Crystal & Functional & Remark & Result \\
\hline
the Σ13 (320)[001] symmetric tilt grain boundary in diamond-cubic C & HSE & not checked against measurements & grain boundary energy 3.931 J/m² \\
Σ5 (210)[001] symmetric tilt grain boundary in CsCl-type NiAl & GGA-PBEsol & not checked against measurements & grain boundary energy 1.079 J/m² \\
symmetrical tilt grain boundary (40-41)[1-210] in hcp ruthenium & RPBE & the same calculation in r2SCAN missed its lab check & grain boundary energy 1.632 J/m² \\
Σ43 (335)[1-10] symmetric tilt grain boundary in CsCl-type IrAl & GGA-PBEsol & not checked against measurements & grain boundary energy 1.405 J/m² \\
the (411) twin boundary in θ-CuAl2 & GGA-PBEsol & not checked against measurements & grain boundary energy 0.465 J/m² \\
Σ5 (310)[001] symmetric tilt grain boundary in rock-salt TaC & r²SCAN & not checked against measurements & grain boundary energy 2.059 J/m²; excess volume per area 1.33 Å \\
(21-31) twin grain boundary in WC-structured WC & GGA-PBEsol & not checked against measurements & grain boundary energy 3.751 J/m² \\
(11-26) twin interface in TaN (WC type) & GGA-PBEsol & not checked against measurements & grain boundary energy 2.737 J/m² \\
asymmetric 48.2° grain boundary (5 -7 1)/(-1 -1 1) (Σ15) in L12 Al3Li & r²SCAN & not checked against measurements & grain boundary energy 0.55 J/m² \\
asymmetric 50° (-3 0 1)/(-5 -1 8) GB in C11b-MoSi2 & RPBE & not checked against measurements & grain boundary energy 2.12 J/m² \\
fcc Ag Σ3 (22-1)/(001) [1-10] asymmetric tilt grain boundary & GGA-PBEsol & the same calculation in r2SCAN missed its lab check & grain boundary energy 0.441 J/m² \\
symmetrical tilt grain boundary (11-27)[1-100] in hcp titanium & RPBE & the same calculation in r2SCAN missed its lab check; a lower structure may exist; may depend on the cell's size; the boundary is a wide layer & grain boundary energy 0.756 J/m² \\